Calculated properties

Within LDA, Sn₃S₂Se [No. 164] (remark: doubtful: it includes the strain energy of another functional's geometry) is found to have a ΔEf of -0.5 eV atom⁻¹.
Within PBEsol, Li₂FeO₂ (lithium iron oxide) [No. 164] is found to have a ΔEf of -1.5 eV atom⁻¹.
Pt2GeSi [Pmc21] was studied in TPSS, where its ΔEf equals -0.5 eV atom⁻¹.
PdNiSi₂ (palladium nickel silicide) [No. 31] was studied in SCAN (remark: doubtful: it includes the strain energy of another functional's geometry), where its ΔEf equals -0.5 eV atom⁻¹.
Ta₂NbVC₄ (tantalum niobium vanadium carbide) [No. 187] (superlattice with a 1 + 1 repeat) was studied in AM05 (remark: doubtful: it includes the strain energy of another functional's geometry), where its ΔEf equals -0.2 eV atom⁻¹.
TiNbRu₂Al₄ intermetallic [No. 115] was studied in revPBE, where its ΔEf equals -0.4 eV atom⁻¹.
Within r²SCAN+D3(BJ), hexagonal Na3P [P63/mmc] (remark: doubtful: it includes the strain energy of another functional's geometry) is found to have a ΔEf of -0.5 eV atom⁻¹. As measured, it has a formation enthalpy of -32 kcal/mol (Na3As type).
Within PET-MAD-S 1.6 (machine-learned potential), In2Al2As3Sb [C2] is found to have a ΔEf of -0.4 eV atom⁻¹.